Relaxed structures from a DFT study of Zn on Si's site next to interstitial Cu in Si (Fd-3m)

They can include metastable forms and reference structures, such as a clean host or a free molecule. Learned potentials proposed many of the starting structures, and made any amorphous part.

A periodic cell (CuSi215Zn, charge -1), relaxed in HSE06:
217
Lattice="16.3327 0 0 0 0 16.3327 0 -16.3327 0" pbc="T T T"
Si 0.681 -15.654 0.68
Si 6.134 -15.65 0.689
Si 11.57 -15.652 0.679
Si 3.403 -12.928 0.683
Si 8.848 -12.929 0.678
Si 14.291 -12.931 0.679
Si 0.68 -10.206 0.684
Si 6.125 -10.208 0.68
Si 11.568 -10.209 0.678
Si 3.403 -7.487 0.681
Si 8.848 -7.486 0.68
Si 14.289 -7.495 0.689
Si 0.682 -4.764 0.684
Si 6.126 -4.764 0.681
Si 11.568 -4.764 0.683
Si 3.403 -2.043 0.684
Si 8.845 -2.041 0.684
Si 14.293 -2.042 0.68
Si 4.762 -14.291 2.043
Si 10.207 -14.291 2.038
Si 15.652 -14.292 2.042
Si 2.041 -11.57 2.044
Si 7.486 -11.57 2.041
Si 12.93 -11.568 2.038
Si 4.764 -8.848 2.043
Si 10.209 -8.847 2.041
Si 15.653 -8.847 2.041
Si 2.044 -6.125 2.044
Si 7.487 -6.125 2.043
Si 12.93 -6.123 2.043
Si 4.765 -3.404 2.044
Si 10.209 -3.402 2.044
Si 15.653 -3.402 2.044
Si 2.041 -0.681 2.044
Si 7.486 -0.682 2.041
Si 12.931 -0.68 2.042
Si 3.402 -15.652 3.405
Si 14.292 -15.652 3.406
Si 8.838 -15.65 3.393
Si 0.681 -12.932 3.405
Si 6.122 -12.929 3.403
Si 11.568 -12.929 3.399
Si 3.402 -10.209 3.404
Si 8.847 -10.208 3.402
Si 14.289 -10.199 3.393
Si 0.68 -7.49 3.4
Si 6.125 -7.486 3.403
Si 11.568 -7.483 3.403
Si 3.402 -4.763 3.406
Si 8.849 -4.763 3.404
Si 14.291 -4.763 3.405
Si 0.679 -2.04 3.407
Si 6.129 -2.041 3.4
Si 11.571 -2.041 3.405
Si 15.65 -11.551 4.745
Si 10.19 -0.678 4.746
Si 2.035 -14.299 4.772
Si 7.483 -14.291 4.763
Si 12.926 -14.287 4.76
Si 4.76 -11.571 4.766
Si 10.208 -11.569 4.763
Si 2.041 -8.849 4.764
Si 7.486 -8.847 4.764
Si 12.93 -8.844 4.763
Si 4.764 -6.125 4.765
Si 10.211 -6.121 4.766
Si 15.655 -6.131 4.757
Si 2.042 -3.403 4.767
Si 7.488 -3.402 4.764
Si 12.938 -3.396 4.772
Si 4.77 -0.683 4.757
Si 15.652 -0.68 4.772
Si 0.676 -15.655 6.142
Si 6.123 -15.652 6.125
Si 11.542 -15.654 6.097
Si 3.399 -12.933 6.128
Si 8.843 -12.929 6.123
Si 14.293 -12.902 6.097
Si 0.681 -10.21 6.126
Si 6.122 -10.209 6.124
Si 11.568 -10.204 6.123
Si 3.403 -7.488 6.123
Si 8.848 -7.483 6.124
Si 14.291 -7.484 6.125
Si 0.671 -4.768 6.118
Si 6.128 -4.763 6.123
Si 11.572 -4.76 6.128
Si 3.407 -2.032 6.118
Si 8.849 -2.041 6.126
Si 14.295 -2.037 6.142
Si 4.759 -14.296 7.49
Si 10.205 -14.287 7.482
Si 15.627 -14.261 7.456
Si 2.035 -11.577 7.493
Si 7.483 -11.568 7.485
Si 12.926 -11.566 7.482
Si 4.762 -8.849 7.486
Si 10.207 -8.844 7.485
Si 15.652 -8.847 7.487
Si 2.039 -6.128 7.479
Si 7.488 -6.123 7.486
Si 12.935 -6.12 7.49
Si 4.767 -3.399 7.479
Si 10.217 -3.396 7.493
Si 15.675 -3.404 7.493
Si 2.043 -0.703 7.493
Si 7.487 -0.68 7.487
Si 12.9 -0.655 7.456
Si 3.391 -15.653 8.848
Si 8.851 -15.652 8.847
Si 14.204 -15.565 8.759
Si 6.123 -12.931 8.847
Si 11.542 -12.903 8.848
Si 3.402 -10.211 8.846
Si 8.838 -10.199 8.845
Si 14.292 -10.211 8.847
Si 0.681 -7.485 8.849
Si 6.134 -7.495 8.845
Si 11.57 -7.484 8.847
Si 3.443 -4.803 8.832
Si 8.85 -4.763 8.846
Si 14.293 -4.752 8.848
Si 0.685 -2.046 8.845
Si 6.124 -2.041 8.849
Si 0.676 -12.948 8.85
Si 11.587 -2.037 8.85
Zn 15.517 -0.546 10.073
Si 2.043 -14.299 10.23
Si 7.487 -14.292 10.207
Si 12.9 -14.261 10.182
Si 4.77 -11.563 10.21
Si 10.19 -11.551 10.205
Si 15.652 -11.577 10.207
Si 2.041 -8.849 10.208
Si 7.486 -8.847 10.209
Si 12.931 -8.847 10.207
Si 4.783 -6.144 10.212
Si 10.202 -6.131 10.21
Si 15.649 -6.119 10.205
Si 2.077 -3.438 10.154
Si 7.489 -3.401 10.208
Si 12.938 -3.404 10.23
Si 4.759 -0.677 10.205
Si 10.217 -0.68 10.207
Cu 0.519 -1.88 11.407
Si 0.685 -15.651 11.573
Si 6.124 -15.654 11.569
Si 11.587 -15.655 11.564
Si 3.407 -12.923 11.559
Si 8.849 -12.932 11.569
Si 14.295 -12.948 11.564
Si 0.679 -10.213 11.567
Si 6.129 -10.206 11.569
Si 11.571 -10.21 11.569
Si 3.403 -7.49 11.57
Si 8.845 -7.49 11.569
Si 14.293 -7.485 11.569
Si 0.682 -4.762 11.57
Si 6.129 -4.764 11.57
Si 11.562 -4.768 11.56
Si 3.401 -2.043 11.57
Si 8.852 -2.04 11.567
Si 14.29 -2.046 11.573
Si 4.767 -14.284 12.927
Si 10.216 -14.299 12.923
Si 15.675 -14.299 12.931
Si 2.042 -11.573 12.93
Si 7.488 -11.57 12.929
Si 12.938 -11.577 12.923
Si 4.765 -8.849 12.932
Si 10.209 -8.849 12.929
Si 15.653 -8.85 12.929
Si 2.044 -6.124 12.932
Si 7.489 -6.125 12.932
Si 12.923 -6.128 12.927
Si 4.763 -3.405 12.932
Si 10.212 -3.403 12.93
Si 7.489 -0.681 12.929
Si 12.938 -0.703 12.931
Si 15.599 -3.438 12.966
Si 2.077 -0.627 12.965
Si 8.85 -15.652 14.29
Si 14.293 -15.654 14.279
Si 3.443 -15.638 14.331
Si 0.671 -12.923 14.295
Si 6.128 -12.928 14.291
Si 11.572 -12.933 14.287
Si 3.402 -10.211 14.29
Si 8.849 -10.209 14.29
Si 14.291 -10.211 14.29
Si 0.682 -7.49 14.291
Si 6.126 -7.487 14.291
Si 11.568 -7.488 14.291
Si 3.406 -4.766 14.294
Si 8.85 -4.763 14.29
Si 14.277 -4.803 14.331
Si 0.682 -2.043 14.289
Si 6.129 -2.043 14.291
Si 11.562 -2.032 14.295
Si 12.935 -14.296 15.647
Si 10.211 -11.571 15.649
Si 15.649 -0.678 15.647
Si 2.039 -14.284 15.655
Si 7.488 -14.291 15.65
Si 4.764 -11.57 15.652
Si 15.655 -11.563 15.658
Si 2.044 -8.849 15.653
Si 7.487 -8.848 15.652
Si 12.93 -8.849 15.65
Si 4.766 -6.127 15.654
Si 10.209 -6.125 15.652
Si 15.656 -6.144 15.672
Si 2.044 -3.405 15.652
Si 7.489 -3.404 15.653
Si 12.923 -3.399 15.656
Si 4.783 -0.684 15.672
Si 10.202 -0.683 15.658

A periodic cell (CuSi215Zn, net moment 1 μB), relaxed in HSE06:
217
Lattice="16.3327 0 0 0 0 16.3327 0 -16.3327 0" pbc="T T T"
Si 0.683 -15.65 0.677
Si 11.572 -15.652 0.673
Si 6.139 -15.648 0.689
Si 3.409 -12.924 0.687
Si 8.851 -12.928 0.678
Si 14.293 -12.932 0.674
Si 0.685 -10.195 0.692
Si 6.127 -10.206 0.681
Si 11.57 -10.211 0.676
Si 3.404 -7.481 0.682
Si 8.847 -7.486 0.68
Si 14.29 -7.493 0.681
Si 0.682 -4.763 0.678
Si 6.123 -4.761 0.681
Si 11.566 -4.764 0.677
Si 3.404 -2.04 0.679
Si 8.844 -2.041 0.677
Si 14.292 -2.04 0.675
Si 4.77 -14.288 2.043
Si 10.21 -14.292 2.036
Si 15.654 -14.29 2.038
Si 2.045 -11.564 2.044
Si 7.488 -11.569 2.04
Si 12.931 -11.572 2.035
Si 4.764 -8.845 2.042
Si 10.208 -8.849 2.038
Si 15.651 -8.844 2.043
Si 2.041 -6.12 2.042
Si 7.483 -6.125 2.04
Si 12.925 -6.129 2.034
Si 4.762 -3.4 2.042
Si 10.202 -3.406 2.035
Si 15.651 -3.403 2.036
Si 2.044 -0.678 2.038
Si 7.486 -0.681 2.042
Si 12.929 -0.681 2.035
Si 14.288 -15.651 3.396
Si 3.405 -15.649 3.399
Si 8.838 -15.648 3.392
Si 0.681 -12.927 3.399
Si 6.127 -12.926 3.405
Si 11.568 -12.928 3.396
Si 3.404 -10.205 3.406
Si 8.847 -10.207 3.401
Si 14.29 -10.206 3.394
Si 0.684 -7.49 3.397
Si 6.123 -7.484 3.403
Si 11.566 -7.488 3.399
Si 3.404 -4.761 3.403
Si 8.841 -4.763 3.401
Si 14.287 -4.766 3.391
Si 0.678 -2.039 3.395
Si 6.122 -2.04 3.405
Si 11.562 -2.042 3.39
Si 15.639 -6.142 4.745
Si 12.915 -3.414 4.748
Si 10.186 -0.686 4.74
Si 2.045 -14.287 4.758
Si 7.485 -14.29 4.764
Si 12.933 -14.283 4.755
Si 4.763 -11.568 4.766
Si 10.207 -11.57 4.761
Si 15.653 -11.558 4.751
Si 12.925 -8.853 4.758
Si 2.041 -8.845 4.767
Si 7.483 -8.847 4.763
Si 4.761 -6.122 4.765
Si 10.2 -6.129 4.758
Si 2.043 -3.39 4.76
Si 7.48 -3.403 4.765
Si 4.761 -0.676 4.766
Si 15.654 -0.676 4.757
Si 0.674 -15.639 6.115
Si 6.124 -15.649 6.127
Si 11.524 -15.634 6.078
Si 3.402 -12.929 6.126
Si 8.845 -12.927 6.124
Si 14.295 -12.912 6.108
Si 0.682 -10.209 6.124
Si 6.123 -10.206 6.126
Si 11.566 -10.211 6.123
Si 3.404 -7.484 6.126
Si 8.841 -7.486 6.124
Si 14.287 -7.496 6.121
Si 0.702 -4.806 6.081
Si 6.116 -4.759 6.128
Si 11.561 -4.77 6.117
Si 3.395 -2.031 6.133
Si 8.842 -2.042 6.123
Si 14.272 -2.041 6.096
Si 15.651 -3.458 7.429
Si 12.885 -0.643 7.432
Si 4.759 -14.293 7.489
Si 10.205 -14.285 7.488
Si 15.643 -14.274 7.461
Si 2.039 -11.572 7.489
Si 7.483 -11.569 7.485
Si 12.93 -11.569 7.483
Si 10.202 -8.852 7.481
Si 15.651 -8.851 7.484
Si 4.762 -8.845 7.487
Si 2.043 -6.127 7.497
Si 7.48 -6.122 7.484
Si 12.915 -6.139 7.473
Si 4.755 -3.395 7.492
Si 10.207 -3.408 7.479
Si 2.019 -0.661 7.493
Si 7.484 -0.68 7.486
Si 8.849 -15.654 8.846
Si 14.295 -15.65 8.779
Si 0.681 -12.938 8.85
Si 6.125 -12.93 8.848
Si 11.578 -12.933 8.85
Si 3.404 -10.208 8.847
Si 8.844 -10.21 8.846
Si 14.292 -10.212 8.847
Si 0.678 -7.492 8.848
Si 6.121 -7.482 8.847
Si 11.562 -7.497 8.846
Si 8.842 -4.764 8.845
Si 14.272 -4.791 8.846
Si 0.689 -2.097 8.789
Si 11.568 -2.045 8.842
Si 3.394 -15.643 8.862
Si 3.395 -4.754 8.856
Si 6.122 -2.037 8.85
Cu 14.513 -1.885 9.003
Si 7.488 -14.292 10.208
Si 12.951 -14.312 10.187
Si 2.079 -14.244 10.232
Si 10.21 -11.571 10.204
Si 15.656 -11.572 10.207
Si 4.786 -11.548 10.21
Si 12.929 -8.852 10.206
Si 2.043 -8.849 10.209
Si 7.486 -8.845 10.206
Si 4.761 -6.121 10.211
Si 10.186 -6.147 10.201
Si 15.654 -6.13 10.211
Si 12.885 -3.455 10.244
Si 2.019 -3.394 10.226
Si 7.484 -3.401 10.207
Si 4.76 -0.677 10.21
Si 10.214 -0.679 10.208
Zn 15.714 -0.478 10.41
Si 11.59 -15.66 11.56
Si 6.125 -15.649 11.571
Si 3.437 -12.894 11.573
Si 8.854 -12.934 11.567
Si 14.306 -12.948 11.563
Si 0.683 -10.21 11.57
Si 6.139 -10.198 11.572
Si 11.572 -10.214 11.568
Si 3.405 -7.488 11.57
Si 8.838 -7.495 11.572
Si 14.288 -7.491 11.569
Si 0.674 -4.772 11.581
Si 6.123 -4.76 11.571
Si 11.524 -4.809 11.586
Si 14.295 -2.108 11.57
Si 3.393 -2.025 11.577
Si 8.848 -2.041 11.566
Si 0.796 -15.552 11.668
Si 4.771 -14.284 12.936
Si 10.221 -14.299 12.921
Si 2.05 -11.559 12.937
Si 7.494 -11.57 12.929
Si 12.939 -11.58 12.92
Si 10.21 -8.851 12.928
Si 4.77 -8.844 12.932
Si 15.654 -8.849 12.929
Si 2.044 -6.129 12.932
Si 7.485 -6.123 12.93
Si 12.933 -6.132 12.936
Si 4.758 -3.398 12.926
Si 10.205 -3.399 12.935
Si 15.643 -3.426 12.946
Si 7.488 -0.679 12.928
Si 12.95 -0.7 12.908
Si 15.684 -14.253 12.967
Si 2.079 -0.655 12.975
Si 8.854 -15.653 14.286
Si 14.306 -15.656 14.272
Si 3.437 -15.647 14.326
Si 0.689 -12.896 14.324
Si 6.133 -12.927 14.293
Si 11.576 -12.935 14.285
Si 3.409 -10.2 14.295
Si 8.851 -10.209 14.291
Si 14.293 -10.213 14.287
Si 0.681 -7.488 14.293
Si 6.127 -7.482 14.293
Si 11.567 -7.492 14.292
Si 3.402 -4.761 14.29
Si 8.845 -4.763 14.293
Si 14.295 -4.779 14.308
Si 0.681 -2.037 14.282
Si 6.124 -2.039 14.289
Si 11.578 -2.037 14.287
Si 7.494 -14.291 15.65
Si 12.939 -14.3 15.639
Si 10.213 -11.573 15.647
Si 12.931 -8.852 15.648
Si 10.207 -6.126 15.649
Si 2.039 -3.398 15.648
Si 10.21 -0.683 15.649
Si 15.656 -0.68 15.648
Si 2.05 -14.283 15.66
Si 4.768 -11.567 15.653
Si 15.656 -11.548 15.671
Si 2.045 -8.843 15.656
Si 7.488 -8.847 15.651
Si 4.763 -6.121 15.652
Si 15.652 -6.136 15.662
Si 7.483 -3.402 15.65
Si 12.93 -3.405 15.651
Si 4.786 -0.677 15.672

A periodic cell (CuSi215Zn, net moment 1 μB), relaxed in HSE06:
217
Lattice="16.3327 0 0 0 0 16.3327 0 -16.3327 0" pbc="T T T"
Si 0.679 -15.654 0.678
Si 6.123 -15.654 0.682
Si 11.565 -15.661 0.694
Si 3.399 -12.934 0.682
Si 8.845 -12.933 0.688
Si 14.289 -12.929 0.679
Si 0.678 -10.211 0.678
Si 6.116 -10.212 0.694
Si 11.566 -10.211 0.68
Si 3.4 -7.487 0.676
Si 8.848 -7.488 0.68
Si 14.287 -7.49 0.677
Si 0.677 -4.768 0.671
Si 6.124 -4.766 0.678
Si 11.567 -4.767 0.679
Si 3.401 -2.043 0.678
Si 8.844 -2.045 0.682
Si 14.29 -2.045 0.677
Si 4.764 -14.291 2.043
Si 10.208 -14.29 2.049
Si 15.652 -14.29 2.037
Si 2.041 -11.57 2.04
Si 7.487 -11.569 2.049
Si 12.93 -11.568 2.043
Si 4.762 -8.846 2.04
Si 10.209 -8.848 2.043
Si 15.651 -8.848 2.039
Si 2.039 -6.124 2.035
Si 7.487 -6.125 2.038
Si 12.93 -6.126 2.039
Si 4.765 -3.403 2.038
Si 10.207 -3.404 2.04
Si 15.653 -3.405 2.035
Si 2.042 -0.68 2.038
Si 7.486 -0.68 2.043
Si 12.931 -0.683 2.04
Si 3.403 -15.653 3.402
Si 8.846 -15.65 3.406
Si 14.291 -15.65 3.399
Si 0.681 -12.933 3.4
Si 6.127 -12.931 3.406
Si 11.57 -12.926 3.409
Si 3.413 -10.212 3.393
Si 8.851 -10.207 3.409
Si 14.292 -10.206 3.404
Si 0.681 -7.486 3.397
Si 6.128 -7.486 3.399
Si 11.571 -7.486 3.403
Si 3.403 -4.764 3.396
Si 8.844 -4.764 3.4
Si 14.292 -4.764 3.397
Si 0.68 -2.041 3.396
Si 6.125 -2.041 3.402
Si 11.566 -2.032 3.393
Si 2.064 -8.842 4.741
Si 12.936 -3.381 4.741
Si 2.044 -14.29 4.762
Si 7.49 -14.287 4.768
Si 12.933 -14.289 4.765
Si 4.769 -11.568 4.765
Si 10.216 -11.561 4.776
Si 15.649 -11.575 4.76
Si 7.488 -8.844 4.765
Si 12.929 -8.848 4.769
Si 4.769 -6.121 4.757
Si 10.202 -6.128 4.76
Si 15.658 -6.119 4.762
Si 2.047 -3.398 4.755
Si 7.488 -3.401 4.762
Si 4.767 -0.678 4.763
Si 10.209 -0.676 4.765
Si 15.656 -0.675 4.756
Si 0.682 -15.649 6.121
Si 6.128 -15.649 6.125
Si 11.569 -15.646 6.127
Si 3.409 -12.932 6.122
Si 8.852 -12.925 6.131
Si 14.288 -12.927 6.133
Si 0.727 -10.226 6.079
Si 6.132 -10.208 6.127
Si 11.578 -10.2 6.145
Si 3.414 -7.486 6.117
Si 8.851 -7.49 6.133
Si 14.295 -7.482 6.123
Si 0.688 -4.757 6.116
Si 6.128 -4.763 6.121
Si 11.551 -4.718 6.079
Si 3.405 -2.039 6.121
Si 8.845 -2.036 6.122
Si 14.292 -2.03 6.117
Si 15.705 -8.885 7.44
Si 12.893 -6.072 7.44
Si 4.77 -14.288 7.486
Si 10.218 -14.279 7.494
Si 15.655 -14.291 7.485
Si 2.05 -11.577 7.488
Si 7.498 -11.56 7.494
Si 12.951 -11.548 7.505
Si 4.77 -8.846 7.484
Si 10.23 -8.827 7.506
Si 2.057 -6.113 7.47
Si 7.487 -6.123 7.485
Si 4.77 -3.398 7.48
Si 10.201 -3.395 7.488
Si 15.664 -3.388 7.47
Si 2.047 -0.675 7.48
Si 7.489 -0.675 7.486
Si 12.931 -0.675 7.484
Si 3.411 -15.654 8.845
Si 8.85 -15.647 8.848
Si 14.291 -15.648 8.847
Si 0.697 -12.948 8.85
Si 6.13 -12.927 8.848
Si 3.409 -10.209 8.843
Si 0.708 -7.487 8.827
Si 6.13 -7.487 8.847
Si 3.414 -4.761 8.842
Si 8.829 -4.748 8.85
Si 14.291 -4.736 8.827
Si 0.684 -2.031 8.842
Si 6.123 -2.034 8.845
Si 11.569 -2.036 8.843
Si 11.574 -12.912 8.861
Si 8.865 -10.204 8.861
Si 14.358 -10.21 8.85
Si 11.567 -7.418 8.851
Cu 14.134 -7.642 9.068
Si 2.054 -14.302 10.207
Si 7.466 -14.312 10.211
Si 12.93 -14.288 10.211
Si 4.766 -11.569 10.209
Si 10.171 -11.607 10.239
Si 15.676 -11.586 10.197
Si 2.047 -8.852 10.209
Si 7.49 -8.847 10.211
Si 4.769 -6.125 10.206
Si 10.191 -6.101 10.198
Si 15.708 -6.069 10.206
Si 2.059 -3.385 10.194
Si 7.475 -3.391 10.208
Si 12.926 -3.397 10.209
Si 4.761 -0.684 10.206
Si 10.208 -0.678 10.209
Si 15.653 -0.676 10.206
Zn 12.728 -9.05 10.268
Si 0.681 -15.651 11.569
Si 6.113 -15.664 11.572
Si 11.568 -15.65 11.57
Si 8.814 -12.964 11.576
Si 3.406 -12.933 11.568
Si 14.288 -12.922 11.569
Si 0.689 -10.221 11.561
Si 6.127 -10.21 11.57
Si 3.409 -7.488 11.565
Si 8.855 -7.49 11.569
Si 14.347 -7.429 11.577
Si 6.127 -4.764 11.57
Si 11.557 -4.755 11.562
Si 0.723 -4.721 11.59
Si 3.407 -2.037 11.571
Si 8.844 -2.039 11.569
Si 14.289 -2.035 11.565
Si 11.469 -10.308 11.684
Si 4.76 -14.296 12.933
Si 10.201 -14.3 12.938
Si 15.648 -14.288 12.926
Si 2.047 -11.573 12.932
Si 7.477 -11.577 12.938
Si 15.644 -8.866 12.906
Si 4.766 -8.85 12.931
Si 2.044 -6.137 12.931
Si 7.49 -6.129 12.926
Si 12.911 -6.133 12.907
Si 4.762 -3.407 12.929
Si 10.205 -3.398 12.932
Si 15.641 -3.4 12.931
Si 2.038 -0.682 12.929
Si 7.481 -0.684 12.933
Si 12.928 -0.678 12.931
Si 12.905 -11.615 12.967
Si 10.162 -8.872 12.967
Si 3.398 -15.655 14.292
Si 8.842 -15.659 14.296
Si 14.29 -15.651 14.292
Si 11.564 -12.966 14.324
Si 0.678 -12.93 14.289
Si 6.118 -12.935 14.296
Si 3.405 -10.211 14.292
Si 8.811 -10.213 14.325
Si 14.275 -10.217 14.281
Si 0.671 -7.496 14.282
Si 6.126 -7.487 14.292
Si 11.56 -7.502 14.281
Si 3.401 -4.766 14.291
Si 8.847 -4.766 14.289
Si 14.281 -4.773 14.283
Si 0.679 -2.043 14.291
Si 6.122 -2.046 14.292
Si 11.567 -2.039 14.293
Si 15.648 -11.566 15.646
Si 2.039 -8.852 15.649
Si 12.927 -8.85 15.648
Si 10.211 -6.129 15.646
Si 15.645 -6.133 15.643
Si 2.039 -3.406 15.649
Si 12.926 -3.406 15.649
Si 2.038 -14.292 15.651
Si 7.484 -14.293 15.656
Si 12.927 -14.312 15.673
Si 4.761 -11.572 15.658
Si 10.202 -11.576 15.658
Si 7.465 -8.85 15.674
Si 4.763 -6.127 15.65
Si 7.485 -3.406 15.651
Si 4.762 -0.682 15.651
Si 10.205 -0.683 15.658
Si 15.65 -0.682 15.65

A periodic cell (CuSi215Zn, charge -1), relaxed in HSE06:
217
Lattice="16.3327 0 0 0 0 16.3327 0 -16.3327 0" pbc="T T T"
Si 0.681 -15.653 0.677
Si 6.135 -15.65 0.69
Si 11.571 -15.652 0.677
Si 3.405 -12.929 0.684
Si 8.85 -12.93 0.679
Si 14.292 -12.932 0.678
Si 0.684 -10.199 0.69
Si 6.126 -10.208 0.68
Si 11.571 -10.21 0.679
Si 3.404 -7.484 0.679
Si 8.848 -7.486 0.68
Si 14.292 -7.49 0.682
Si 0.682 -4.763 0.677
Si 6.124 -4.763 0.679
Si 11.571 -4.763 0.677
Si 3.402 -2.042 0.678
Si 8.844 -2.042 0.682
Si 14.293 -2.041 0.675
Si 4.765 -14.291 2.044
Si 10.211 -14.292 2.039
Si 15.654 -14.293 2.041
Si 2.043 -11.569 2.044
Si 7.487 -11.57 2.041
Si 12.931 -11.57 2.039
Si 4.764 -8.847 2.041
Si 10.209 -8.849 2.04
Si 15.652 -8.847 2.042
Si 2.042 -6.124 2.04
Si 7.486 -6.125 2.04
Si 12.929 -6.126 2.039
Si 4.764 -3.403 2.039
Si 10.208 -3.405 2.039
Si 15.653 -3.402 2.039
Si 2.041 -0.68 2.041
Si 7.487 -0.682 2.042
Si 12.932 -0.681 2.039
Si 3.403 -15.653 3.404
Si 8.839 -15.65 3.394
Si 14.292 -15.654 3.403
Si 0.682 -12.931 3.404
Si 6.125 -12.93 3.405
Si 11.57 -12.929 3.4
Si 3.404 -10.209 3.405
Si 8.848 -10.209 3.402
Si 14.292 -10.206 3.398
Si 0.684 -7.495 3.394
Si 6.125 -7.486 3.402
Si 11.57 -7.487 3.401
Si 3.405 -4.764 3.4
Si 8.847 -4.764 3.401
Si 14.291 -4.765 3.398
Si 0.68 -2.042 3.403
Si 6.128 -2.042 3.398
Si 11.57 -2.043 3.398
Si 15.649 -6.144 4.744
Si 10.19 -0.685 4.744
Si 2.038 -14.296 4.768
Si 7.485 -14.292 4.765
Si 12.934 -14.284 4.76
Si 4.762 -11.572 4.767
Si 10.209 -11.57 4.763
Si 15.651 -11.563 4.757
Si 2.042 -8.849 4.765
Si 7.486 -8.848 4.763
Si 12.929 -8.85 4.763
Si 4.764 -6.125 4.763
Si 10.207 -6.128 4.761
Si 2.049 -3.4 4.76
Si 7.484 -3.405 4.763
Si 12.929 -3.405 4.764
Si 4.771 -0.683 4.757
Si 15.656 -0.678 4.769
Si 0.68 -15.654 6.137
Si 6.123 -15.652 6.125
Si 11.531 -15.638 6.085
Si 3.4 -12.934 6.128
Si 8.845 -12.929 6.125
Si 14.301 -12.923 6.12
Si 0.682 -10.211 6.125
Si 6.124 -10.21 6.125
Si 11.571 -10.211 6.125
Si 3.405 -7.489 6.125
Si 8.847 -7.487 6.124
Si 14.291 -7.49 6.124
Si 0.696 -4.803 6.085
Si 6.123 -4.763 6.125
Si 11.567 -4.767 6.122
Si 3.41 -2.033 6.12
Si 8.844 -2.043 6.124
Si 14.291 -2.043 6.126
Si 15.706 -3.438 7.45
Si 12.895 -0.628 7.45
Si 4.756 -14.299 7.492
Si 10.206 -14.285 7.489
Si 15.631 -14.299 7.484
Si 2.035 -11.578 7.492
Si 7.484 -11.57 7.486
Si 12.931 -11.573 7.485
Si 4.764 -8.85 7.486
Si 10.208 -8.85 7.484
Si 15.653 -8.85 7.487
Si 2.05 -6.128 7.489
Si 7.484 -6.126 7.484
Si 12.929 -6.125 7.483
Si 4.761 -3.403 7.485
Si 10.209 -3.405 7.483
Si 2.035 -0.703 7.484
Si 7.484 -0.681 7.487
Si 8.849 -15.654 8.847
Si 14.288 -15.651 8.842
Si 6.123 -12.932 8.847
Si 3.402 -10.211 8.847
Si 8.844 -10.206 8.847
Si 14.293 -10.213 8.848
Si 0.68 -7.485 8.847
Si 6.128 -7.49 8.847
Si 11.57 -7.49 8.846
Si 8.844 -4.765 8.846
Si 14.291 -4.762 8.845
Si 0.683 -2.046 8.843
Si 6.121 -2.041 8.848
Si 11.571 -2.043 8.845
Si 3.386 -15.656 8.851
Si 0.678 -12.948 8.851
Si 11.566 -12.923 8.856
Si 3.411 -4.768 8.856
Cu 14.454 -1.88 9.009
Si 2.073 -14.261 10.233
Si 7.486 -14.292 10.208
Si 12.93 -14.299 10.185
Si 4.783 -11.551 10.21
Si 10.203 -11.563 10.205
Si 15.654 -11.578 10.208
Si 2.042 -8.848 10.208
Si 7.487 -8.847 10.206
Si 12.932 -8.85 10.207
Si 4.771 -6.131 10.205
Si 10.19 -6.144 10.204
Si 15.656 -6.12 10.211
Si 2.035 -3.404 10.185
Si 7.484 -3.402 10.207
Si 4.756 -0.68 10.208
Si 10.214 -0.678 10.211
Si 12.895 -3.438 10.261
Zn 15.788 -0.545 10.343
Si 6.122 -15.653 11.568
Si 11.582 -15.654 11.567
Si 3.431 -12.903 11.567
Si 8.849 -12.931 11.569
Si 14.297 -12.948 11.565
Si 0.681 -10.212 11.568
Si 6.135 -10.199 11.571
Si 11.571 -10.211 11.569
Si 3.403 -7.485 11.569
Si 8.839 -7.495 11.571
Si 14.292 -7.486 11.567
Si 0.68 -4.752 11.567
Si 6.123 -4.763 11.569
Si 11.531 -4.804 11.583
Si 3.386 -2.037 11.565
Si 8.849 -2.042 11.567
Si 14.288 -2.046 11.57
Si 0.77 -15.565 11.657
Si 4.768 -14.287 12.934
Si 10.214 -14.296 12.925
Si 2.047 -11.566 12.934
Si 7.49 -11.569 12.93
Si 12.938 -11.578 12.922
Si 4.765 -8.844 12.93
Si 10.211 -8.849 12.93
Si 15.654 -8.848 12.929
Si 2.038 -6.12 12.925
Si 7.485 -6.124 12.93
Si 12.934 -6.129 12.937
Si 4.756 -3.396 12.922
Si 10.206 -3.4 12.937
Si 15.631 -3.404 12.922
Si 7.486 -0.68 12.929
Si 12.93 -0.703 12.922
Si 15.679 -14.262 12.96
Si 2.073 -0.656 12.96
Si 3.431 -15.654 14.318
Si 8.849 -15.653 14.29
Si 14.297 -15.656 14.273
Si 0.68 -12.903 14.318
Si 6.13 -12.929 14.292
Si 11.574 -12.934 14.288
Si 3.405 -10.204 14.292
Si 8.85 -10.209 14.291
Si 14.292 -10.211 14.289
Si 0.682 -7.485 14.29
Si 6.125 -7.484 14.291
Si 11.57 -7.489 14.292
Si 3.401 -4.76 14.288
Si 8.845 -4.764 14.292
Si 14.302 -4.768 14.298
Si 0.678 -2.037 14.273
Si 6.124 -2.042 14.289
Si 11.566 -2.033 14.298
Si 12.938 -14.299 15.643
Si 10.212 -11.572 15.649
Si 4.762 -6.122 15.649
Si 2.035 -3.396 15.643
Si 12.931 -3.403 15.648
Si 15.654 -0.68 15.643
Si 2.047 -14.287 15.655
Si 7.49 -14.291 15.652
Si 4.765 -11.569 15.652
Si 15.656 -11.551 15.67
Si 2.043 -8.844 15.652
Si 7.487 -8.847 15.651
Si 12.931 -8.85 15.651
Si 10.209 -6.125 15.651
Si 15.651 -6.131 15.658
Si 7.484 -3.403 15.651
Si 4.783 -0.679 15.67
Si 10.203 -0.683 15.658
